DFT results

| Compound | Symmetry | Case | Method | Remark | Result |
|---|---|---|---|---|---|
| Ca5Al2Sb6 | No. 55 | (0 4 1) surface | RPBE | - | adsorption energy of C by RPBE 3.52 eV |
| Ba2GeS4 | No. 62 | (0 0 1) surface | RPBE | relaxed again to a volume 9% larger than its try's | adsorption energy of C by RPBE 4.59 eV |
| Ni4Pt4Ga | No. 139 | (3 0 1) surface | RPBE | - | adsorption energy of C by RPBE 2.088 eV; adsorption energy of CH3 by RPBE 0.63 eV; adsorption energy of C less that of CH3 by RPBE 1.46 eV |
| MgNiGe | Pnma | (101) surface | RPBE | - | adsorption energy of C by RPBE 2.94 eV |
| YPdSn | No. 62 | (1 0 1) surface | RPBE | - | adsorption energy of C by RPBE 2.81 eV; adsorption energy of CH3 by RPBE 0.66 eV; adsorption energy of C less that of CH3 by RPBE 2.15 eV |
| Fe6Ge2Si | P-62m | (10-10) surface, slab: large | RPBE | - | adsorption energy of C by RPBE 2.06 eV; adsorption energy of O by RPBE -0.49 eV; adsorption energy of C less that of O by RPBE 2.56 eV |
| CuGa2AsS2 | No. 119 | (0 0 1) surface | RPBE | - | adsorption energy of C by RPBE 5.09 eV |